1. NaAlSe<sub>2</sub> (C2), -1.2% uniaxial strain along [010]: GGA-PBEsol ΔE vs. the undeformed cell 0.317 meV/atom, uniaxial stress (+ tensile, − compressive) -0.232 GPa
2. Mo<sub>2</sub>PdSi<sub>3</sub> (Amm2), on the lattice of Mo2GeSi3: MS1 theoretical energy gap 0.00 eV
3. KNa<sub>2</sub>POS<sub>3</sub> (Cm): SOGGA m<sub>e</sub>* 0.36 m₀
4. ZrV<sub>3</sub>C<sub>4</sub> (Pm-3m), on the lattice of ZrTa3C4: WC density of states N(E) averaged over approximately E<sub>F</sub> ± 0.2 eV 0.689 states/eV per atom
5. Al4P3Sb (P3m1): PBE0-1/3 atomic volume 22.3 Å3/atom
6. RuRh (P4/nmm): GGA-PBEsol ρ(300 K) 8.0 micro-ohm cm
7. YScCS (P-3m1): AM05 atomic volume 16.7 Å3/atom
8. Pd2In3 (P-3m1), -2.4% biaxial strain in the (0001) plane: HSE03 minimum optical phonon frequency ω<sub>min</sub> at the Γ point (imaginary modes negative) 93.41 cm-1
9. Y<sub>2</sub>CuZnBi<sub>2</sub>O<sub>2</sub> (P-4m2): HSE enthalpy of formation -1.72 eV per atom
10. Na<sub>3</sub>VS<sub>3</sub>Se (R3m): GGA-PBEsol C33 10.55 GPa, C44 6.49 GPa, isotropic Poisson ratio (VRH) 0.330, polycrystalline longitudinal elastic wave velocity v<sub>l</sub> 3.016 km/s, polycrystalline transverse sound velocity 1.520 km/s, θ<sub>D</sub> from elastic constants 148.3 K
11. InSbS<sub>3</sub> (Cmc2<sub>1</sub>), +2.4% uniaxial strain along [010], other dimensions held: PET-OMat-S+D3(BJ) (machine-learned potential) (remark: without LO-TO splitting) highest optical phonon frequency at Γ 313 cm-1
12. Zn<sub>3</sub>MoO<sub>6</sub> (R3), +2% biaxial strain in the (0001) plane: HSE theoretical energy gap 3.42 eV
13. BiRhI<sub>6</sub> (C2), -2.25% uniaxial strain along [100], other dimensions held: rVV10 minimum optical phonon frequency ω<sub>min</sub> at the Γ point (imaginary modes negative) 22.11 cm-1
14. Ti<sub>3</sub>STe<sub>5</sub> (P3m1): rVV10 bulk modulus K 32 GPa
15. FrAu<sub>2</sub>CuSe<sub>2</sub> (C2/m), +2% uniaxial strain along [010], other dimensions held: GGA-PBEsol minimum optical phonon frequency ω<sub>min</sub> at the Γ point (imaginary modes negative) 30.76 cm-1, mean clamped-ion dielectric constant 6.169, orientationally averaged refractive index in the long-wavelength limit 2.484
16. AgTaWMo (Pmmm): HSE bulk modulus K 231 GPa
17. Ti6IrBi (Pm-3, cubic): PET-OMat-S (machine-learned potential) enthalpy of formation -0.33 eV per atom
18. HgCd<sub>3</sub>STe<sub>3</sub> (Amm2): AM05 (remark: doubtful: it includes the strain energy of another functional's geometry) enthalpy of formation -0.34 eV per atom
19. Sc2Ga3AlN6 (Cmmm): GGA-PBEsol (remark: doubtful) static dielectric constant ε<sub>0</sub> 76.3
20. ordered HgSe<sub>0.25</sub>Te<sub>0.75</sub> (Pm): Stillinger-Weber (force field) (remark: without LO-TO splitting) highest optical phonon frequency at Γ 201 cm-1
21. Ti<sub>3</sub>Se<sub>2</sub>S<sub>4</sub> (C2/m): r²SCAN+D3(BJ) density of states N(E) averaged over approximately E<sub>F</sub> ± 0.2 eV 0.109 states/eV per atom
22. CuAlSeTe (I212121): PBEsol+D3(BJ) atomic volume 23.3 Å3/atom
23. HfS<sub>2</sub> (hafnium disulfide) (Pbcn): rSCAN atomic volume 21.8 Å3/atom
24. Pb<sub>2</sub>CuAuO<sub>4</sub> (P4/mmm): optB86b-vdW density of states N(E) averaged over approximately E<sub>F</sub> ± 0.2 eV 0.462 states/eV per atom